DFT results

According to r²SCAN, tetragonal CaAlSi in I4_1md, no. 109 has a heat of formation of -0.43 eV atom⁻¹.
According to r²SCAN, rhombohedral K2TlAsCl6 in R3, no. 146 has a harmonic average of the effective mass of holes over crystal directions of 0.370 m₀.
At the MACE-MPA-0 (machine-learned potential) level, MgTiN2 in I41/amd (remark: without LO-TO splitting) shows a highest optical phonon frequency at Γ of 529 cm⁻¹.
At the MACE-MPA-0+D3(BJ) (machine-learned potential) level, Ba2SrLa3N3O3 in Cm shows an atomic volume of 19.0 A^3/atom.
At the GGA-PBEsol level, tetragonal BeOsSn in I4mm, no. 107 shows a Hill-averaged shear modulus GH of 117.4 GPa, an E_Hill of 287.9 GPa, an elastic stiffness coefficient c11 of 343.7 GPa, an elastic stiffness coefficient c12 of 115.0 GPa, an elastic stiffness coefficient c13 of 95.58 GPa and an elastic stiffness coefficient c33 of 284.8 GPa.
At the PBEsol on HSE06 bands with spin–orbit coupling level, 2H-MoTe2 in P6_3/mmc, no. 194 (biaxially strained by +1% in the (0001) plane) (remark: doubtful) shows an orientation-averaged electron mobility at 300 K of 69.69 cm² V⁻¹ s⁻¹, an average electron mobility μe parallel to the strain plane at 300 K of 92.22 cm² V⁻¹ s⁻¹ and an out-of-plane electron mobility at 300 K under in-plane strain of 24.63 cm² V⁻¹ s⁻¹.
At the r²SCAN level, rhombohedral MgCdPd3Si in R3m, no. 160 shows a lowest ω_opt(Γ) (< 0 if imaginary) of -43.77 cm⁻¹.
At the DFT-LDA level, AgCu2Al in P4/mmm (remark: doubtful: it relaxed to a cell whose proportions differ from the given one's by over 8%) shows a density of electronic states g(E) within roughly 0.2 eV on either side of the Fermi level of 0.289 states/eV per atom and a mean carrier speed at the Fermi energy of 10.83 10⁵ m/s.
According to HSE, monoclinic Pb2ZnO2Cl2 in C2/m, no. 12 has a calculated minimum direct band gap of 3.666 eV.
According to r²SCAN, AlAs (biaxially strained by +1.5% in the (110) plane) has a lowest ω_opt(Γ) (< 0 if imaginary) of 344.4 cm⁻¹, a directionally averaged lattice thermal conductivity κL at 300 K of 94.72 W m-1 K-1 and an orientation-averaged phonon thermal conductivity at 300 K for isotopically pure material of 94.72 W m-1 K-1. In the lab, unstrained AlAs (sphalerite, F-43m) shows a thermal conductivity of 84 W/(m K) (300 K).
At the MS-B86bl level, tetragonal Ti4P5 in I4/m, no. 87 shows a density of electronic states g(E) within roughly 0.2 eV on either side of the Fermi level of 0.345 states/eV per atom.
At the HISS level, cubic AlZn3 in Pm-3m, no. 221 (keeping the AlPd3 lattice) shows a density of electronic states g(E) within roughly 0.2 eV on either side of the Fermi level of 0.225 states/eV per atom and a mean carrier speed at the Fermi energy of 16.03 10⁵ m/s.
At the GGA-PBEsol level, tetragonal AgInSb in P4/nmm, no. 129 (remark: without LO-TO splitting) shows a highest optical phonon frequency at Γ of 143 cm⁻¹.
According to HSE, tetragonal Ag4Au2TaNbS8 in P-4m2, no. 115 (biaxially strained by -2% in the (001) plane) (remark: without LO-TO splitting) has a highest optical phonon frequency at Γ of 405 cm⁻¹.
At the DFT-LDA level, tetragonal La2Co2PbSi in P4mm, no. 99 (remark: doubtful: it includes the strain energy of another functional's geometry) shows a heat of formation of -0.37 eV atom⁻¹.
At the vdW-DF3-opt1 level, tetragonal ScZrRh6 in P4/mmm, no. 123 (remark: doubtful: it includes the strain energy of another functional's geometry) shows a heat of formation of -0.68 eV atom⁻¹.